DFT results

Gd-doped polar orthorhombic ZrO<sub>2</sub> (Pca2₁) with Gd on 6.25% of cation sites and charge-compensating vacancies on 1.56% of O sites, unstressed, one Zr<sub>30</sub>Gd<sub>2</sub>O<sub>63</sub> special quasi-random structure, single-domain, long axis labelled 1, positive 3 along the polarization relative to the fluorite parent phase by DFT (r2SCAN) (remark: not checked against measurements) -> piezoelectric constant d33 -1.1 pm/V, piezoelectric constant d31 -1.4 pm/V, piezoelectric constant d32 -3.5 pm/V, piezoelectric constant d15 -1.2 pm/V, piezoelectric constant d24 11.3 pm/V, piezoelectric constant d33,f of a clamped film (along c) -2.70 pm/V
AlH(CH<sub>3</sub>)<sub>2</sub>I* + TaI<sub>4</sub>* → Al(CH<sub>3</sub>)<sub>2</sub>I* + TaHI<sub>4</sub>* step on the (110) surface of Al<sub>3</sub>Ta with Al termination by harmonic transition-state theory on r2SCAN+rVV10//rev-vdW-DF2 (remark: the same calculation in rev-vdW-DF2 missed its lab check on barriers; close to its periodic image, so may depend on the cell's size; only an estimate, as no saddle converged; further bonds break past the saddle) -> log10 of the forward rate constant in s⁻¹ (200 °C, per site at unit coverages) -1.1, log10 of the forward rate constant in s⁻¹ (300 °C, per site at unit coverages) 1.4, log10 of the forward rate constant in s⁻¹ (400 °C, per site at unit coverages) 3.1, log10 of the backward rate constant in s⁻¹ (300 °C, per site at unit coverages) -0.5
gaseous mmp, name: 1-methoxy-2-methyl-2-propoxyl radical by ωB97X-D3(BJ) -> least positive Hirshfeld charge on one CH3 group 0.01 e, most positive Hirshfeld charge on one CH3 group 0.11 e, least positive Hirshfeld charge on one O atom -0.17 e, most positive Hirshfeld charge on one O atom -0.15 e, Hirshfeld charge on the CH2 group 0.11 e, Hirshfeld charge on the C atom that bears no H 0.04 e
amorphous InGaZnO<sub>4</sub> with a low mass density of 5.24 g cm⁻³, metal with a share of the trapped electrons at interstitial H (charge -1; with two electrons trapped on metals) by r2SCAN ΔSCF (remark: not checked against measurements; a learned potential made the glass; some sites may ionize in a larger cell; some sites aren't minima in HSE06; most sites include a lasting rearrangement of the glass; most sites are probably less stable than at charge +1) -> scatter (1σ) of the core-level In 3d binding-energy shift (over 35 sites where that is In) 0.39 eV
amorphous SiO2 between TiN(001) electrodes with 1.7 more O per nm², Si atom (bonded to 3 O at 1.59 to 1.74 Å and 1 Si at 2.36 Å; 1.4 Å from the defect's centre; 2.9 Å into the amorphous SiO2 from the electrode's outer plane) at an O vacancy (3.8 Å into the amorphous SiO2 from the electrode's outer plane) in a stack by PBEsol ΔSCF on r2SCAN geometries (remark: atoms' shifts narrowly missed their lab check; one small model of the interface; the shift's zero is unsure by a few tenths of an eV; the frozen core made Si's shifts 12% too large in test molecules) -> core-level Si 2p binding-energy shift (relative to the mean line 3 to 5.5 Å from the metal in the amorphous SiO2 without the defect) -1.18 eV, initial-state part of the Si 2p shift (relative to the mean line 3 to 5.5 Å from the metal in the amorphous SiO2 without the defect) -0.46 eV, final-state (screening) part of the Si 2p shift (relative to the mean line 3 to 5.5 Å from the metal in the amorphous SiO2 without the defect) -0.72 eV
diamond cubic silicon (Fd-3m), Hf interstitial (Hf<sub>i</sub>), most favourable atomic arrangement for each defect charge by DD-r2SCAN (remark: the spin is unsure) -> relaxation volume (charge +2, Fermi level at the valence band top) 16.3 Å³, relaxation volume (charge +2, Fermi level at the conduction band bottom) 10.8 Å³, slope of the formation energy with tensile biaxial strain in the (001) plane (charge +2, Fermi level at the valence band top) -127 meV/%, slope of the formation energy with tensile strain under uniaxial stress along [110] (charge +2, Fermi level at the valence band top, minimum over orientations) -66 meV/%, slope of the formation energy with tensile strain under uniaxial stress along [110] (charge +2, Fermi level at the valence band top, maximum over orientations) -53 meV/%
amorphous In-Ga-Zn oxide (In:Ga:Zn = 1:1:2), In atom (bonded to 5 O at 2.07 to 2.24 Å), defect-free, quenched sample 3 by LAK on r2SCAN geometries (remark: such values missed their lab check, which had only other elements; a learned potential made the glass) -> quadrupole coupling C_Q of ¹¹⁵In -215 MHz
gaseous TeH(NEt2) by PBE0-D3(BJ) -> Te-H distance (centre to ligand) 1.678 Å, Te-N distance (centre to ligand) 2.016 Å, intrinsic atomic orbital charge on the central Te 0.31 e, Bader charge on the central Te 0.66 e